First-principles data

When Sr$_2$Gd$_2$Lu$_2$NiTe$_5$ (space group Cm) is calculated with r2SCAN, the calculated density is 6.80 g/cc, the cohesive energy E$_c$ is 4.43 eV/atom and the DOS at E$_F$ is 0.174 per eV per atom.
We ran r2SCAN+U on SrLa$_2$MnO$_6$ (space group Cmcm) and found that its calculated density is 5.78 g/cc.
When AgAuO·H$_2$O (space group P1) is calculated with r2SCAN+rVV10, the calculated density is 8.74 g/cc, the signed distance to the hull of all other phases (positive above) is 41 meV per atom, the cohesive energy E$_c$ is 3.48 eV/atom and the DOS at E$_F$ is 0.06 per eV per atom.
We ran r2SCAN+rVV10 on MgMn2Rh2P4 (space group Cmcm) and found that its calculated density is 5.71 g/cc, its signed distance to the hull of all other phases (positive above) is 121 meV per atom, its cohesive energy E$_c$ is 4.46 eV/atom and its DOS at E$_F$ is 0.18 per eV per atom.
We ran r2SCAN+rVV10 on Ni$_2$MoSe$_5$ (space group P$\bar{3}$) and found that its calculated density is 6.71 g/cc, its signed distance to the hull of all other phases (positive above) is 54 meV per atom, its cohesive energy E$_c$ is 4.13 eV/atom and its DOS at E$_F$ is 0.24 per eV per atom.
We ran r2SCAN on MgMn2Pd3 (space group P2/m) and found that its calculated density is 8.34 g/cc, its signed distance to the hull of all other phases (positive above) is 17 meV per atom, its cohesive energy E$_c$ is 4.00 eV/atom and its DOS at E$_F$ is 0.19 per eV per atom.
When LaRuSi (space group P4/nmm) is calculated with r2SCAN+rVV10, the calculated density is 6.98 g/cc, the signed distance to the hull of all other phases (positive above) is -29 meV per atom, the cohesive energy E$_c$ is 6.08 eV/atom and the DOS at E$_F$ is 0.73 per eV per atom.
When Ti$_5$Mo$_2$ (space group R$\bar{3}$m) is calculated with r2SCAN, the calculated density is 6.21 g/cc, the signed distance to the hull of all other phases (positive above) is 48 meV per atom, the cohesive energy E$_c$ is 4.98 eV/atom and the DOS at E$_F$ is 0.96 per eV per atom.
We ran r2SCAN on ZnNbN (space group Pmm2) and found that its calculated density is 7.84 g/cc, its signed distance to the hull of all other phases (positive above) is 37 meV per atom, its cohesive energy E$_c$ is 5.09 eV/atom and its DOS at E$_F$ is 0.15 per eV per atom.
We ran r2SCAN on Lu$_2$CdO$_4$ (space group Fd$\bar{3}$m) and found that its calculated density is 8.54 g/cc and its cohesive energy E$_c$ is 6.08 eV/atom.
We ran r2SCAN+rVV10 on SrMgTe$_2$ (space group P$\bar{3}$m1) and found that its calculated density is 4.87 g/cc, its signed distance to the hull of all other phases (positive above) is 67 meV per atom and its cohesive energy E$_c$ is 3.66 eV/atom.
We ran r2SCAN on LiNbO3-type FeScO3 (space group R3c) and found that its calculated density is 4.57 g/cc, its signed distance to the hull of all other phases (positive above) is 37 meV per atom and its cohesive energy E$_c$ is 6.18 eV/atom.